Simulation summary

transition-state theory on PBEsol with r²SCAN+rVV10's prefactor gives a single In adatom at a square-microfacet (A-type) step on the Au(111) surface (remark: the same calculation in r2SCAN+rVV10 missed its lab check on barriers; the prefactor is assumed, and may be tenfold off) a rate per path of descending the step by exchange (25 °C) of 3.5e+09 s⁻¹, a rate per path of descending the step by exchange (100 °C) of 1.1e+10 s⁻¹ and a rate per path of descending the step by exchange (250 °C) of 4e+10 s⁻¹.
DD-RSH-CAM gives Rh(Al) in ordered AlSb₀.₁₂₅As₀.₈₇₅ (#216) (ordered-alloy host, Wyckoff position 16e, coordinated by 3 As and 1 Sb (mean bond length 2.49 Å)) an emission width at 300 K (hole capture at charge -1) of 0.24 eV.
r²SCAN ΔSCF on r²SCAN+rVV10 geometries gives a C atom (in C12H10Co2O6; bonded to O, C and 2 Co) of reacted dicobalt hexacarbonyl tert-butylacetylene (rearranged) on clean m-ZrO₂(1̄11) (coverage = 0.75/nm2) (remark: not checked against measurements; other products may be lower; less sure, as electrons probably drifted into a level that the hole pulls down) a core-level C 1s binding-energy shift (relative to C bonded to O and Co in gaseous CCTBA, a mean over 6 such atoms) of -1.56 eV and a final-state (screening) part of the C 1s shift (relative to C bonded to O and Co in gaseous CCTBA, a mean over 6 such atoms) of -1.72 eV.
HSE06 hybrid DFT predicts that Hᵢ-Ga(Al) in wurtzite aluminium nitride (#186) (charge 0, spin 1/2, about Cs symmetry, nucleus: Al with 4 N at 1.88 to 1.90 Å, 3.97 Å from the atom with the most spin) (remark: this charge is never the stable one; the isotropic part lacks core polarization) has a principal ²⁷Al hyperfine value (smallest in size) of 22.9 MHz, a principal ²⁷Al hyperfine value (middle in size) of 22.9 MHz and a principal ²⁷Al hyperfine value (largest in size) of 31.1 MHz.
r2SCAN meta-GGA gives ruthenium metal (#194) (fully relaxed (112̄2)[1̄1̄23] shear deformation) a strain energy (at 1.4% shear strain) of 1.8 meV/atom, a strain energy (at 3.5% shear strain) of 11.4 meV/atom and a strain energy (at 7% shear strain) of 45.3 meV/atom.
LAK on r²SCAN+rVV10 geometries gives V-doped 2H-WSe₂ (P63/mmc, 12.5% of W sites substituted, 2.0×10²¹ cm⁻³) (bulk layered compound, periodic impurities in the neutral charge state, lattice vectors from r2SCAN+rVV10 before doping, SOC off) (remark: not checked against measurements) a mean energy of the minority-spin V d level in the valence band (above the valence band edge) of -0.46 eV, a bottom of the minority-spin V d level in the valence band (above the valence band edge) of -0.93 eV, a top of the minority-spin V d level in the valence band (above the valence band edge) of 0.06 eV, a filling of the minority-spin V d level in the valence band of 52 % and a share on V of the minority-spin V d level in the valence band of 28 %.
HSE06 on r²SCAN+rVV10 geometries predicts that an α-In2Se3-type monolayer of Al2SeTe2 (Te-Al-Se-Al-Te from the bottom) (relaxed from a polar start, fourfold metal below and sixfold above) (remark: not checked against measurements) has a valence band maximum relative to the vacuum above (at Γ) of -6.097 eV and a conduction band minimum relative to the vacuum above (at 0.96 of the way from Γ to M) of -4.355 eV.
HSE06 hybrid DFT gives Ta on Al's site in Ga7AlAs8 (F-43m) (an ordered alloy) (remark: spin-orbit coupling matters here, and is left out; less sure for a partly filled d or f shell) a transition level above valence band (+1/0) of 0.62 eV and a transition level below conduction band (+1/0) of 0.86 eV.